Calculated properties

Calculations on an S atom (bonded to H and C, and to 2 Mo of the surface) of intact adsorbed HexSH on pristine molybdenum (110) substrate (adsorbed at an areal density of 0.89/nm²) with PBEsol ΔSCF on r²SCAN+rVV10 geometries (remark: its lab check passed, but had no case like this; at best metastable, as a reacted form is lower) yield a S 2p3/2 core-level binding energy (CLBE, Fermi-level reference, aligned to one measured peak) of 164.03 eV.